First-principles data

RPBE ΔSCF on r2SCAN+rVV10 geometries predicts that a surface Ti atom (bonded to 5 N, and to N of the adsorbate; 0.1 Å below the adsorbate-free surface's top heavy atom) beside intact adsorbed MeNH2 on pristine TiN(100) (surface coverage 0.86 nm⁻²) (remark: its lab check passed, but had no case like this; its calibration, in a metal, may not carry over) has a Ti 2p3/2 core-level binding energy (CLBE, Fermi-level reference, aligned to one measured peak) of 454.86 eV.

PBEsol ΔSCF on r2SCAN+rVV10 geometries gives a Ti atom (in C8H19O3Ti; bonded to 3 O, and to 2 O of the surface) of the adsorbed product of the step O-Ti(OtBu)3* + H2O → O-Ti(OH)(OtBu)2* + tBuOH (earlier: Ti(OtBu)4 binds at O-H and loses OtBu as tBuOH) on hydroxylated anatase TiO2(001), with 4.7 terminal OH per nm² (coverage 0.78 per nm²) (remark: its lab check passed, but had no case like this; the real surface's full reconstruction is left out; its calibration, in a metal, may not carry over; the product may have lower forms; less sure for a transition metal in a compound) a Ti 2p3/2 BE (vs. E_vac of the adsorbate-free surface, one-point calibration to experiment) of 462.53 eV.